Computed values

| Formula | System | Theory | Remark | Solution energy (taking up bixbyite Sc2O3 and giving off monoclinic HfO2) [eV per Sc] | Δ(E_vac,near − E_vac,far) on doping (faces near to and far from the dopants) [eV] |
|---|---|---|---|---|---|
| a free-standing (-111) film of 6 cation layers cut from monoclinic (P21/c) HfO2 | bare, doped with 2 Sc for Hf and 1 O vacancy per 44 Å² cell, dopants in the second cation layer | PBEsol on r2SCAN+rVV10 geometries | not checked against measurements | 0.643 | 0.02 |